DFT results

Compound	Symmetry	Case	Theory	Remark	Result
hexagonal Al3Y	#194	Y-site vacancy	r2SCAN + transition-state theory with r2SCAN vibrations	this method missed its lab check on diffusion in compounds; a lower path may exist; an unusually large prefactor, for which the harmonic approximation is untested	lg D of the migrating defect in the [001] direction (c axis), D in cm² s⁻¹, 300 °C -31.5
orthorhombic ZrSi	#63	Si-site vacancy	PBEsol + transition-state theory with r2SCAN vibrations	the same calculation in r2SCAN missed its lab check on diffusion in compounds; a lower path may exist	log10 of the defect diffusion coefficient along the b axis in cm²/s at 300 °C -44.5